GFN1-xTB (tight binding) run on HfTi7N8 in P2/m, -1% biaxial strain in the (100) plane finished: average volume per atom = 9 Å^3/atom
WC run on CdMnSSe in Cm, under +3.6% shear between [010] and [001] finished: net spin moment = 0.0 Bohr magnetons per atom
r2SCAN run on CrN2Ta in R-3m finished: N(E) within ~0.2 eV of EF = 0.489 states/eV per atom, average electron speed at the Fermi level = 4.863 10⁵ m/s, spin polarization near the Fermi level = 24.38 %, maximum spin magnetic moment on a single atom = 2.420 Bohr magnetons
PBE run on CdMnSe2 in R3m (remark: not the ground state) finished: lowest optical phonon frequency at Γ (imaginary shown as negative) = 40.13 1/cm
PBE run on Ca2Si3C in R32 finished: lattice parameter a = 8.358 Å, c = 10.67 Å, mass density = 2.723 g/cm^3, average nearest-neighbor distance ⟨dNN⟩ = 2.306 Å, minimum first-shell coordination distance d_min of Si = 1.968 Å, largest Si–ligand distance in the first coordination shell = 1.968 Å
PBE run on Hf3Zr5Si8 in Pm, on the lattice of Hf3Ti5Si8 finished: average nearest-neighbor distance ⟨dNN⟩ = 2.521 Å, average distance from the Zr site to its 7 nearest neighbors = 2.690 Å
LDA (VWN) run on ordered Mn3Si0.5Sn0.5C in P4/mmm, in the Mn6GaSnC2 lattice finished: net spin moment = 0.6 Bohr magnetons per atom
r2SCAN run on NbO5Ta in Pmc2_1, -0.75% equibiaxial strain in (001) finished: average volume per atom = 17 Å^3/atom